Simulation summary

crystal; case; method; remark; height relative to the topmost heavy atom of the surface before adsorption [Å]
a-Al2O3 (7.2 OH/nm²); "Cl atom (bonded to Si; Cl-Si 2.06 Å; one of 2 alike) of intact adsorbed SiCl4, adsorption density 0.90 nm⁻²"; r2SCAN+rVV10; "one small patch, and a learned potential made the glass; the surface is metastable, as it has a lower form; a bond of the surface opens"; 1.4